DFT results

| formula | symmetry | system | functional | remark | result |
|---|---|---|---|---|---|
| rhombohedral Ta2Nb5 intermetallic | R-3m | - | PBEsol+DMFT | - | largest paramagnetic-state d-shell local moment at long times 0.149 μ_B; highest instantaneous on-site magnetic moment of the d electrons 1.745 μ_B; quasiparticle mass renormalisation 1.087 |
| Ta2Rh2In | - | (001) film, about 8 Å thick (on the ordered crystal's own axes) | PBEsol+DMFT | - | largest paramagnetic-state d-shell local moment at long times 0.064 μ_B; highest instantaneous on-site magnetic moment of the d electrons 1.235 μ_B; quasiparticle mass renormalisation 1.034 |
| tetragonal Sc3Co2Pd intermetallic | P4/mmm | (110) face, 6.7 Å thick film | PBEsol+DMFT | - | largest paramagnetic-state d-shell local moment at long times 0.358 μ_B; highest instantaneous on-site magnetic moment of the d electrons 1.448 μ_B; quasiparticle mass renormalisation 1.348 |
| monoclinic strontium manganese fluoride (SrMn2F6) | C2/m | Zn substituting for Mn, substitution level 1/8 | PBEsol+DMFT | not the ground state | largest paramagnetic-state d-shell local moment at long times 4.919 μ_B; highest instantaneous on-site magnetic moment of the d electrons 4.927 μ_B |